harmonic transition-state theory on rev-vdW-DF2 run on CH2CH* + O* -> CH2C* + OH* on Ir (100) (remark: this method missed its lab check on barriers) finished: log10 of the forward rate constant in s⁻¹ at 200 °C, per site at unit coverages = 5.1, log10 of the forward rate constant in s⁻¹ at 300 °C, per site at unit coverages = 6.5, log10 of the forward rate constant in s⁻¹ at 400 °C, per site at unit coverages = 7.5, log10 of the backward rate constant in site⁻¹ s⁻¹ at 300 °C and unit coverages = 4.8
harmonic transition-state theory on optB88-vdW//rev-vdW-DF2 run on reaction Mo(CH2CHCH2)Cp(CO)2* + O* → Mo(CH2CHCH2)(CO)2* + cyclo[CH(O)CHCHCHCH]* on Mo(110) precovered with 4.6 O per nm², in-plane cell area 1.75 nm² (remark: the same calculation in rev-vdW-DF2 missed its lab check on clean surfaces' barriers; the barrier may be too low, as DFT didn't follow the whole path; DFT didn't follow the whole path; may be too fast, as any rise to the separated fragments isn't counted) finished: log10 of the forward rate constant in s⁻¹ at 200 °C, per site at unit coverages = -25.0, log10 of the forward rate constant in s⁻¹ at 300 °C, per site at unit coverages = -18.4, log10 of the forward rate constant in s⁻¹ at 400 °C, per site at unit coverages = -13.8
harmonic transition-state theory on optB88-vdW//rev-vdW-DF2 run on decomposition of surface-bound H2O2 to surface-bound OOH and hydrogen adatom on Ni(111) (remark: the same calculation in rev-vdW-DF2 missed its lab check on barriers; only an estimate, as no saddle converged; a reactant or product has no intact minimum; further bonds break past the saddle) finished: 200 °C forward rate constant, log10(k/s⁻¹) = 8.3, 300 °C forward rate constant, log10(k/s⁻¹) = 8.9, 400 °C forward rate constant, log10(k/s⁻¹) = 9.4, log10 of the reactive uptake coefficient per gas-surface collision at T = 300 °C = -1.5
harmonic transition-state theory on RPBE//rev-vdW-DF2 run on elementary step Al(N(CH3)2)2* + ZrF4* → Al(N(CH3)2)2F* + ZrF3* over the Al-terminated D023 ZrAl3(110) slab finished: log10 of the forward rate constant in s⁻¹ at 200 °C, per site at unit coverages = 4.2, log10 of the forward rate constant in s⁻¹ at 300 °C, per site at unit coverages = 5.8, log10 of the forward rate constant in s⁻¹ at 400 °C, per site at unit coverages = 6.9, log10 of the backward rate constant in site⁻¹ s⁻¹ at 300 °C and unit coverages = 8.3
harmonic transition-state theory on optB88-vdW//rev-vdW-DF2 run on decomposition of surface-bound CH3CH(CH3)OH to surface-bound CH3CH(CH3)O and H on Ru(0001) with 2.9 coadsorbed CH2CHCH2 per nm², in-plane cell area 1.02 nm² (remark: the same calculation in rev-vdW-DF2 missed its lab check on clean surfaces' barriers; may be too fast, as any rise to the separated fragments isn't counted) finished: 200 °C forward rate constant, log10(k/s⁻¹) = 9.4, 300 °C forward rate constant, log10(k/s⁻¹) = 10.0, 400 °C forward rate constant, log10(k/s⁻¹) = 10.4
harmonic transition-state theory on r²SCAN+rVV10//rev-vdW-DF2 run on SiH2Cl2* → SiH2Cl* + Cl*, Co/Si-terminated CoSi(100), 3.2 Me-amd nm⁻² precoverage, 1.56 nm² cell, Me-amd: N,N'-dimethylacetamidinate (remark: the same calculation in rev-vdW-DF2 missed its lab check on clean surfaces' barriers; it may split as it lands; the layer has a lower arrangement that the search missed; the slab's lower magnetic state isn't used) finished: 200 °C forward rate constant, log10(k/s⁻¹) = 8.4, 300 °C forward rate constant, log10(k/s⁻¹) = 8.8, 400 °C forward rate constant, log10(k/s⁻¹) = 9.0
harmonic transition-state theory on rev-vdW-DF2 run on the reaction Al(N(CH3)2)2(Cp)* → Al(N(CH3)2)(Cp)* + N(CH3)2* on Al/Cu-terminated η2-CuAl(001) (axes b < c < a) (remark: this method missed its lab check on barriers; an adsorbate's ring lies on the surface, and has nearly left its metal) finished: 200 °C forward rate constant, log10(k/s⁻¹) = 6.7, 300 °C forward rate constant, log10(k/s⁻¹) = 8.3, 400 °C forward rate constant, log10(k/s⁻¹) = 9.3
harmonic transition-state theory on r²SCAN+rVV10//rev-vdW-DF2 run on reaction HCOOH* → HCO* + OH* on Rh(211) precovered with 1.7 (EtCp) per nm², in-plane cell area 1.78 nm² (remark: the same calculation in rev-vdW-DF2 missed its lab check on clean surfaces' barriers; the slab's lower magnetic state isn't used) finished: 200 °C forward rate constant, log10(k/s⁻¹) = 6.5, 300 °C forward rate constant, log10(k/s⁻¹) = 7.5, 400 °C forward rate constant, log10(k/s⁻¹) = 8.2, log10 of the backward rate constant in site⁻¹ s⁻¹ at 300 °C and unit coverages = 1.3
harmonic transition-state theory on r²SCAN+rVV10//rev-vdW-DF2 run on the reaction CHNH2* → CHNH* + H* on Al-terminated NiAl(100) (remark: the same calculation in rev-vdW-DF2 missed its lab check on barriers) finished: 200 °C forward rate constant, log10(k/s⁻¹) = 4.3, 300 °C forward rate constant, log10(k/s⁻¹) = 5.8, 400 °C forward rate constant, log10(k/s⁻¹) = 7.0, log10 of the backward rate constant in site⁻¹ s⁻¹ at 300 °C and unit coverages = -4.0
harmonic transition-state theory on optB88-vdW//rev-vdW-DF2 run on SiF2N(CH3)2* dissociation to SiFN(CH3)2* + F* over Si-terminated HfSi(210) (lattice constants b < c < a) (remark: the same calculation in rev-vdW-DF2 missed its lab check on barriers) finished: 200 °C forward rate constant, log10(k/s⁻¹) = 10.4, 300 °C forward rate constant, log10(k/s⁻¹) = 10.9, 400 °C forward rate constant, log10(k/s⁻¹) = 11.2, log10 of the backward rate constant in site⁻¹ s⁻¹ at 300 °C and unit coverages = 8.5
harmonic transition-state theory on optB88-vdW//rev-vdW-DF2 run on elementary reaction cyclo[CH(SiCl2)CHCHCHCH]_ads → cyclo[CH(SiCl)CHCHCHCH]_ads + Cl_ads over Si/Ti-terminated C54-type TiSi2(131) (axis setting a < b < c) (remark: the same calculation in rev-vdW-DF2 missed its lab check on barriers; the saddle has no imaginary mode on a rigid slab; the barrier may be too low, as DFT didn't follow the whole path) finished: 200 °C forward rate constant, log10(k/s⁻¹) = 11.7, 300 °C forward rate constant, log10(k/s⁻¹) = 11.9, 400 °C forward rate constant, log10(k/s⁻¹) = 12.1, log10 of the backward rate constant in site⁻¹ s⁻¹ at 300 °C and unit coverages = 7.0
harmonic transition-state theory on optB88-vdW//rev-vdW-DF2 run on the reaction MoO2Br2* → MoOBr2* + O* on Si-terminated tetragonal MoSi2(112) precovered with 4.0 N(CH3)2 per nm², 1.24 nm² cell (remark: the same calculation in rev-vdW-DF2 missed its lab check on clean surfaces' barriers; the surface itself rearranges; may be too fast, as any rise to the separated fragments isn't counted) finished: 200 °C forward rate constant, log10(k/s⁻¹) = 9.7, 300 °C forward rate constant, log10(k/s⁻¹) = 10.3, 400 °C forward rate constant, log10(k/s⁻¹) = 10.7
harmonic transition-state theory on rev-vdW-DF2 run on reaction Ni(dmap)2* → Ni(dmap)* + dmap* on Al-terminated Ni2Al3(10-11), dmap: 1-dimethylamino-2-propoxide (remark: this method missed its lab check on barriers) finished: 200 °C forward rate constant, log10(k/s⁻¹) = 9.7, 300 °C forward rate constant, log10(k/s⁻¹) = 10.3, 400 °C forward rate constant, log10(k/s⁻¹) = 10.7, log10 of the backward rate constant in site⁻¹ s⁻¹ at 300 °C and unit coverages = 1.6, log10 of the reactive uptake coefficient per gas-surface collision at T = 300 °C = 0.0
harmonic transition-state theory on optB88-vdW//rev-vdW-DF2 run on F transfer from adsorbed SiCl3F to the Ni/Si-terminated NiSi(010) surface (unit cell with b < a < c) to give SiCl3* and F* (remark: the same calculation in rev-vdW-DF2 missed its lab check on barriers; only an estimate, as no saddle converged) finished: 200 °C forward rate constant, log10(k/s⁻¹) = 8.0, 300 °C forward rate constant, log10(k/s⁻¹) = 8.7, 400 °C forward rate constant, log10(k/s⁻¹) = 9.2, log10 of the backward rate constant in site⁻¹ s⁻¹ at 300 °C and unit coverages = 0.3, log10 of the reactive uptake coefficient per gas-surface collision at T = 300 °C = -3.5
harmonic transition-state theory on rev-vdW-DF2 run on reaction Ir(acac)(CO)* → Ir(acac)* + CO* on Si-terminated IrSi(011) (axes b < a < c), acac: acetylacetonate (remark: this method missed its lab check on barriers) finished: 200 °C forward rate constant, log10(k/s⁻¹) = -2.9, 300 °C forward rate constant, log10(k/s⁻¹) = -0.2, 400 °C forward rate constant, log10(k/s⁻¹) = 1.7, log10 of the backward rate constant in site⁻¹ s⁻¹ at 300 °C and unit coverages = 7.8
harmonic transition-state theory on r²SCAN+rVV10//rev-vdW-DF2 run on elementary step cyclo[CH2CH2CH2CH2CH2CH2CH2CH2]* → cyclo[CH2CH2CH2CH2CH2CH2CH2CH]* + H* on the Al/Cu-terminated θ-CuAl2(101) surface (remark: the same calculation in rev-vdW-DF2 missed its lab check on barriers) finished: 200 °C forward rate constant, log10(k/s⁻¹) = -1.5, 300 °C forward rate constant, log10(k/s⁻¹) = 0.9, 400 °C forward rate constant, log10(k/s⁻¹) = 2.6, log10 of the backward rate constant in site⁻¹ s⁻¹ at 300 °C and unit coverages = 0.0, log10 of the reactive uptake coefficient per gas-surface collision at T = 300 °C = -11.3
harmonic transition-state theory on RPBE//rev-vdW-DF2 run on the reaction Al(N(CH3)2)3* → Al(N(CH3)2)2* + N(CH3)2* on Al-terminated RuAl(100) precovered with 2.5 (Cp) per nm², 1.61 nm² cell (remark: may be too fast, as any rise to the separated fragments isn't counted; the reactant is unbound in this method, so this means little) finished: 200 °C forward rate constant, log10(k/s⁻¹) = 13.0, 300 °C forward rate constant, log10(k/s⁻¹) = 13.1, 400 °C forward rate constant, log10(k/s⁻¹) = 13.1